Computed values

α-cristobalite SiO₂(101) with a single-silanol density of 4.9 nm⁻², band of the torsion of OH bonded to Si (one mode per cell) at the reacting site before the step O-HfI3* + NH3 → O-HfI2(NH2)* + HI (earlier: HfI4 binds at O-H and loses I as HI), 1.6 nm² cell by rev-vdW-DF2 (remark: such values missed their lab check in r2SCAN+rVV10) => ω_harm 449 cm-1